Computed values

amorphous Si3N4 with 4.3 NH2 and 4.3 NH per nm², reaction N-H* + Ru(tmm)(CO)3 → N-Ru(CO)3(tmm·H)* (Ru(tmm)(CO)3 = tricarbonyl(trimethylenemethane)ruthenium) at a full inhibitor layer of acetic acid (bound by AcOH + NH2* → C2H3O2* + NH3; 4.3 per nm²), less one molecule per cell,, 1.16 nm² cell
functional: optB88-vdW//r²SCAN+rVV10
remark: not checked against measurements; from a constrained structure, not a true saddle; its edge-sharing tetrahedra may be unusually reactive; one patch of a glass that a learned potential made; the slab has a lower form; the true top may be higher
transition-state energy (relative to the separated reactants): 0.57 eV
activation barrier (from the adsorbed state): 1.40 eV
shift of the transition-state energy by the inhibitor (inhibited less uninhibited surface, each at its best site): 0.44 eV

bare W(110), reaction Mo(cht)(CO)3 → C10H7MoO3* + H* (by C-H scission; Mo(cht)(CO)3 = tricarbonyl(cycloheptatriene)molybdenum) at a full inhibitor layer of acetic acid (bound by AcOH → C2H3O2* + ½ H2; 7.4 per nm²), 1.48 nm² cell
functional: optB88-vdW//r²SCAN+rVV10
remark: not checked against measurements; from a constrained structure, not a true saddle; the inhibitors move aside, over an unknown barrier
transition-state energy (relative to the separated reactants): 6.86 eV
activation barrier (from the adsorbed state): 7.64 eV
shift of the transition-state energy by the inhibitor (inhibited less uninhibited surface, each at its best site): 11.57 eV

amorphous SiO2 with 4.1 OH per nm², reaction O-H* + Ru(acac)3 → O-Ru(acac)2* + Hacac (Ru(acac)3 = tris(acetylacetonato)ruthenium) at a full inhibitor layer of acetic acid (bound by AcOH + OH* → C2H3O2* + H2O; 3.4 per nm²), less one molecule per cell,, 1.45 nm² cell
functional: optB88-vdW//r²SCAN+rVV10
remark: not checked against measurements; one patch of a glass that a learned potential made; the slab has a lower form; the top may be a constrained point on the way into the layer
transition-state energy (relative to the separated reactants): 0.10 eV

clean (111) surface of copper, reaction [C5H4N]* + Hf(OtBu)4 → OtBu* + [C5H4N]Hf(OtBu)3* (Hf(OtBu)4 = tetrakis(tert-butoxo)hafnium) at a full inhibitor layer of pyridine (bound by pyridine → C5H4N* + ½ H2; 4.7 per nm²), less one molecule per cell,, simulation cell cross-section 1.48 nm²
functional: r²SCAN+rVV10
remark: not checked against measurements; a surface atom is drawn up, over an unknown barrier; from a constrained structure, not a true saddle
transition-state energy (relative to the separated reactants): 2.35 eV
activation barrier (from the adsorbed state): 3.32 eV